At the r²SCAN level, the P-4m2 phase of InAlP2 in which germanium substitutes for 12.5% of the indium atoms (1.4×10²¹ dopants per cm³) (periodically doped ordered alloy, neutral impurities, r2SCAN cell parameters from before doping, excluding SOC) (remark: not checked against measurements) shows a computed average majority-spin in-gap impurity band energy relative to the VBM of 1.64 eV, a computed energy of the in-gap impurity band bottom in the majority-spin channel with respect to the valence band edge of 1.23 eV, a computed top of the majority-spin in-gap impurity band relative to the VBM of 1.82 eV, an electron occupancy of the in-gap impurity band in the majority-spin channel of 88 %, an in-gap IB weight on Ge (majority spin, ↑) of 27 % and a fraction of the majority-spin in-gap impurity band localized on the nearest neighbors of Ge of 42 %.
According to LAK on r2SCAN geometries, bulk ZnO (P63mc) in which vanadium occupies 6.25% of the zinc positions (impurity density 2.6×10²¹ cm⁻³) (periodic dopants in charge state q = 0, undoped lattice parameters from r2SCAN, w/o SOC) (remark: not checked against measurements) has a computed average majority-spin in-gap impurity band energy relative to the VBM of 1.26 eV, a computed energy of the in-gap impurity band bottom in the majority-spin channel with respect to the valence band edge of 1.20 eV, a computed top of the majority-spin in-gap impurity band relative to the VBM of 1.35 eV, an electron occupancy of the in-gap impurity band in the majority-spin channel of 100 %, an in-gap IB weight on V (majority spin, ↑) of 80 % and a fraction of the majority-spin in-gap impurity band localized on the nearest neighbors of V of 12 %.
According to HSE06 on r2SCAN geometries, 3C-SiC (F-43m) with Zn on 6.25% of the C sites (3.0×10²¹ cm⁻³) (periodic array of neutral dopants, at the undoped r2SCAN lattice, no spin-orbit coupling) (remark: not checked against measurements; the valence band edge is ill-defined) has a computed average majority-spin in-gap impurity band energy relative to the VBM of 1.17 eV, a computed energy of the in-gap impurity band bottom in the majority-spin channel with respect to the valence band edge of 0.76 eV, a computed top of the majority-spin in-gap impurity band relative to the VBM of 1.67 eV, an electron occupancy of the in-gap impurity band in the majority-spin channel of 100 %, an in-gap IB weight on Zn (majority spin, ↑) of 27 % and a fraction of the majority-spin in-gap impurity band localized on the nearest neighbors of Zn of 29 %.
At the LAK on r2SCAN geometries level, Si (Fd-3m) doped with 1.56 at.% substitutional Zn (7.7×10²⁰ cm⁻³) (periodic dopants in charge state q = 0, undoped lattice parameters from r2SCAN, w/o SOC) (remark: not checked against measurements; its carriers are neither clearly free nor bound; the valence band edge is ill-defined) shows a computed average majority-spin in-gap impurity band energy relative to the VBM of 0.05 eV, a computed energy of the in-gap impurity band bottom in the majority-spin channel with respect to the valence band edge of -0.13 eV, a computed top of the majority-spin in-gap impurity band relative to the VBM of 0.28 eV, an electron occupancy of the in-gap impurity band in the majority-spin channel of 57 %, an in-gap IB weight on Zn (majority spin, ↑) of 13 % and a fraction of the majority-spin in-gap impurity band localized on the nearest neighbors of Zn of 23 %.
At the TASK on r2SCAN+rVV10 geometries level, HfS2 (P-3m1) with 4.17% of the Hf sites occupied by Ta (6.2×10²⁰ cm⁻³) (bulk layered host, neutral dopants in periodic supercell geometry, lattice held at undoped r2SCAN+rVV10 values, site sym. -3m, w/o SOC) (remark: not checked against measurements; another form is close in energy, and other methods may prefer it) shows a computed average majority-spin in-gap impurity band energy relative to the VBM of 1.44 eV, a computed energy of the in-gap impurity band bottom in the majority-spin channel with respect to the valence band edge of 1.35 eV, a computed top of the majority-spin in-gap impurity band relative to the VBM of 1.48 eV, an electron occupancy of the in-gap impurity band in the majority-spin channel of 100 %, an in-gap IB weight on Ta (majority spin, ↑) of 53 % and a fraction of the majority-spin in-gap impurity band localized on the nearest neighbors of Ta of 15 %.
At the LAK on r2SCAN geometries level, β-Ga2O3 (C2/m) with Ti on 8.33% of the Ga sites (3.2×10²¹ cm⁻³) (periodic array of neutral dopants, site beside 6 O, at the undoped r2SCAN lattice, no spin-orbit coupling) (remark: not checked against measurements) shows a computed average majority-spin in-gap impurity band energy relative to the VBM of 3.49 eV, a computed energy of the in-gap impurity band bottom in the majority-spin channel with respect to the valence band edge of 3.36 eV, a computed top of the majority-spin in-gap impurity band relative to the VBM of 3.56 eV, an electron occupancy of the in-gap impurity band in the majority-spin channel of 100 %, an in-gap IB weight on Ti (majority spin, ↑) of 89 % and a fraction of the majority-spin in-gap impurity band localized on the nearest neighbors of Ti of 5 %.
At the TASK on r2SCAN geometries level, GaAs (F-43m) at a substitutional Hf doping level of 6.9×10²⁰ cm⁻³ (Ga-site dopant fraction x = 3.12%) (periodic dopants in charge state q = 0, undoped lattice parameters from r2SCAN, w/o SOC) (remark: not checked against measurements) shows a computed average majority-spin in-gap impurity band energy relative to the VBM of 1.60 eV, a computed energy of the in-gap impurity band bottom in the majority-spin channel with respect to the valence band edge of 1.51 eV, a computed top of the majority-spin in-gap impurity band relative to the VBM of 1.64 eV, an electron occupancy of the in-gap impurity band in the majority-spin channel of 71 %, an in-gap IB weight on Hf (majority spin, ↑) of 63 % and a fraction of the majority-spin in-gap impurity band localized on the nearest neighbors of Hf of 4 %.
According to r²SCAN, rutile GeO2 (P42/mnm) with Nb on 2.08% of the Ge sites (7.5×10²⁰ cm⁻³) (periodic array of neutral dopants, at the undoped r2SCAN lattice, no spin-orbit coupling) (remark: not checked against measurements) has a computed average majority-spin in-gap impurity band energy relative to the VBM of 2.38 eV, a computed energy of the in-gap impurity band bottom in the majority-spin channel with respect to the valence band edge of 2.38 eV, a computed top of the majority-spin in-gap impurity band relative to the VBM of 2.39 eV, an electron occupancy of the in-gap impurity band in the majority-spin channel of 99 %, an in-gap IB weight on Nb (majority spin, ↑) of 79 % and a fraction of the majority-spin in-gap impurity band localized on the nearest neighbors of Nb of 4 %.
At the LAK on r2SCAN geometries level, Ge-doped AlSb (F-43m, 6.25% of Al sites substituted, 1.1×10²¹ cm⁻³) (neutral dopants in a periodic supercell, lattice constants fixed at the undoped r2SCAN+rVV10 values, without SOC) (remark: not checked against measurements) shows a computed average majority-spin in-gap impurity band energy relative to the VBM of 1.17 eV, a computed energy of the in-gap impurity band bottom in the majority-spin channel with respect to the valence band edge of 0.73 eV, a computed top of the majority-spin in-gap impurity band relative to the VBM of 1.29 eV, an electron occupancy of the in-gap impurity band in the majority-spin channel of 94 %, an in-gap IB weight on Ge (majority spin, ↑) of 20 % and a fraction of the majority-spin in-gap impurity band localized on the nearest neighbors of Ge of 51 %.
At the HSE06 on r2SCAN geometries level, gallium-doped diamond (Fd-3m, 0.781% of C sites substituted, 1.4×10²¹ cm⁻³) (periodic dopants in charge state q = 0, undoped lattice parameters from r2SCAN, w/o SOC) (remark: not checked against measurements; its carriers are neither clearly free nor bound; the valence band edge is ill-defined) shows a computed average majority-spin in-gap impurity band energy relative to the VBM of 0.13 eV, a computed energy of the in-gap impurity band bottom in the majority-spin channel with respect to the valence band edge of -0.05 eV, a computed top of the majority-spin in-gap impurity band relative to the VBM of 0.42 eV, an electron occupancy of the in-gap impurity band in the majority-spin channel of 100 %, an in-gap IB weight on Ga (majority spin, ↑) of 18 % and a fraction of the majority-spin in-gap impurity band localized on the nearest neighbors of Ga of 26 %.
According to HSE06 on r2SCAN geometries, MgZnO2:Ce (space group Pmc2₁) with Ce substituting 6.25% of Zn, [Ce_Zn] = 1.3×10²¹ cm⁻³ (periodically doped ordered alloy, neutral impurities, r2SCAN cell parameters from before doping, excluding SOC) (remark: not checked against measurements) has a computed average majority-spin in-gap impurity band energy relative to the VBM of 2.45 eV, a computed energy of the in-gap impurity band bottom in the majority-spin channel with respect to the valence band edge of 2.45 eV, a computed top of the majority-spin in-gap impurity band relative to the VBM of 2.45 eV, an electron occupancy of the in-gap impurity band in the majority-spin channel of 100 %, an in-gap IB weight on Ce (majority spin, ↑) of 99 % and a fraction of the majority-spin in-gap impurity band localized on the nearest neighbors of Ce of 0.0 %.
At the r²SCAN level, β-Ga2O3:Pb (C2/m) with [Pb] = 1.6×10²¹ cm⁻³ (4.17% of the Ga sites) (neutral dopants periodically arranged on Cs sites with 6-fold oxygen coordination, undoped lattice constants from r2SCAN, SOC omitted) (remark: not checked against measurements; another form is close in energy, and other methods may prefer it; its carriers are neither clearly free nor bound) shows a computed average majority-spin in-gap impurity band energy relative to the VBM of 2.31 eV, a computed energy of the in-gap impurity band bottom in the majority-spin channel with respect to the valence band edge of 1.92 eV, a computed top of the majority-spin in-gap impurity band relative to the VBM of 2.41 eV, an electron occupancy of the in-gap impurity band in the majority-spin channel of 98 %, an in-gap IB weight on Pb (majority spin, ↑) of 37 % and a fraction of the majority-spin in-gap impurity band localized on the nearest neighbors of Pb of 49 %.
At the TASK on r2SCAN+rVV10 geometries level, 2H-MoS2 (P63/mmc) with Tc on 4.17% of the Mo sites (7.7×10²⁰ cm⁻³) (bulk layered crystal, periodic array of neutral dopants, at the undoped r2SCAN+rVV10 lattice, site symmetry mm2, no spin-orbit coupling) (remark: not checked against measurements; another form is close in energy, and other methods may prefer it) shows a computed average majority-spin in-gap impurity band energy relative to the VBM of 0.74 eV, a computed energy of the in-gap impurity band bottom in the majority-spin channel with respect to the valence band edge of 0.57 eV, a computed top of the majority-spin in-gap impurity band relative to the VBM of 0.82 eV, an electron occupancy of the in-gap impurity band in the majority-spin channel of 99 %, an in-gap IB weight on Tc (majority spin, ↑) of 31 % and a fraction of the majority-spin in-gap impurity band localized on the nearest neighbors of Tc of 15 %.